Simulation summary

r2SCAN+rVV10 predicts that Pca2₁ Hf0.5Zr0.5O2 with 6.25% Gd on cation sites, compensated by vacancies on 1.56% of O sites (in-plane cell vectors of the polar phase's (111) plane scaled by -3% biaxial strain, own orientation of lowest energy, one special quasi-random Hf15Zr15Gd2O63 cell) has a mean Bader charge of Gd of 2.19 e, a mean Bader charge of Hf of 2.72 e, a mean Bader charge of Zr of 2.68 e and a mean Bader charge of O of -1.35 e. r2SCAN+rVV10 gives gadolinium-doped HfO2, monoclinic P21/c polymorph, 6.25% cation-site substitution, 1.56% of O sites vacant as compensation (in-plane cell vectors of the polar phase's (001) plane scaled by +2% biaxial strain, own orientation of lowest energy, one special quasi-random Hf30Gd2O63 cell) a mean Bader charge of Gd of 2.20 e, a mean Bader charge of Hf of 2.72 e and a mean Bader charge of O of -1.36 e. r2SCAN+rVV10 gives P21/c monoclinic Hf0.5Zr0.5O2 with cation-site Gd (3.12%) and anion-site F (1.56%) (fully relaxed, single Zr16Hf15GdO63F SQS) a mean Bader charge of Gd of 2.21 e, a mean Bader charge of Hf of 2.72 e, a mean Bader charge of Zr of 2.68 e, a mean Bader charge of O of -1.35 e and a mean Bader charge of F of -0.80 e. r2SCAN+rVV10 gives Gd,Ga-codoped polar orthorhombic (Pca2_1) ZrO2 with Gd on 3.12% and Ga on 3.12% of the cation sites and compensating vacancies on 1.56% of the O sites (fully relaxed, single Zr30GdGaO63 SQS) a mean Bader charge of Gd of 2.21 e, a mean Bader charge of Zr of 2.69 e, a mean Bader charge of Ga of 1.99 e and a mean Bader charge of O of -1.35 e. r2SCAN+rVV10 gives antipolar o-HfO2 (Pbca) containing 6.25% Gd and 3.12% Ce on a cation basis plus compensating V_O on 1.56% of the O sublattice (fully relaxed, single Hf29Gd2CeO63 SQS) a mean Bader charge of Gd of 2.21 e, a mean Bader charge of Hf of 2.73 e, a mean Bader charge of Ce of 2.40 e and a mean Bader charge of O of -1.36 e. r2SCAN+rVV10 gives polar orthorhombic (Pca21) Hf0.5Zr0.5O2 with Gd on 12.5% of the cation sites, Ti on 6.25% of the cation sites and compensating vacancies on 3.12% of the O sites (stress-free, one quasi-random Hf13Zr13Gd4Ti2O62 cell) (remark: the polar phase is strongly distorted) a mean Bader charge of Gd of 2.21 e, a mean Bader charge of Hf of 2.72 e, a mean Bader charge of Zr of 2.68 e, a mean Bader charge of Ti of 2.33 e and a mean Bader charge of O of -1.35 e. r2SCAN+rVV10 gives polar orthorhombic (Pca21) Hf0.5Zr0.5O2 with Gd on 12.5% of the cation sites, Si on 6.25% of the cation sites and compensating vacancies on 3.12% of the O sites (stress-free, one quasi-random Hf13Zr13Gd4Si2O62 cell) (remark: a more distorted form of the stress-free polar phase is lower) a mean Bader charge of Gd of 2.22 e, a mean Bader charge of Hf of 2.72 e, a mean Bader charge of Zr of 2.68 e, a mean Bader charge of Si of 3.30 e and a mean Bader charge of O of -1.38 e. r2SCAN+rVV10 predicts that antipolar o-Hf0.5Zr0.5O2 (Pbca) containing 12.5% Gd and 6.25% Ce on a cation basis plus compensating V_O on 3.12% of the O sublattice (fully relaxed, single Hf13Zr13Gd4Ce2O62 SQS) (remark: the antipolar phase is strongly distorted) has a mean Bader charge of Gd of 2.21 e, a mean Bader charge of Hf of 2.72 e, a mean Bader charge of Zr of 2.68 e, a mean Bader charge of Ce of 2.40 e and a mean Bader charge of O of -1.35 e. r2SCAN+rVV10 gives antipolar o-ZrO2 (Pbca) containing 6.25% Gd and 3.12% Ce on a cation basis plus compensating V_O on 1.56% of the O sublattice (fully relaxed, single Zr29Gd2CeO63 SQS) a mean Bader charge of Gd of 2.21 e, a mean Bader charge of Zr of 2.68 e, a mean Bader charge of Ce of 2.40 e and a mean Bader charge of O of -1.34 e. r2SCAN+rVV10 predicts that ZrO2 in the monoclinic P21/c phase with cation-site fractions of 12.5% Gd and 6.25% Si and a compensating O-site vacancy fraction of 3.12% (fully relaxed, single Zr26Gd4Si2O62 SQS) has a mean Bader charge of Gd of 2.21 e, a mean Bader charge of Zr of 2.68 e, a mean Bader charge of Si of 3.30 e and a mean Bader charge of O of -1.37 e. r2SCAN+rVV10 predicts that antipolar orthorhombic (Pbca) Hf0.5Zr0.5O2 with Gd on 6.25% of the cation sites and F on 3.12% of the anion sites (stress-free, one quasi-random Hf15Zr15Gd2O62F2 cell) has a mean Bader charge of Gd of 2.22 e, a mean Bader charge of Hf of 2.73 e, a mean Bader charge of Zr of 2.69 e, a mean Bader charge of O of -1.36 e and a mean Bader charge of F of -0.82 e.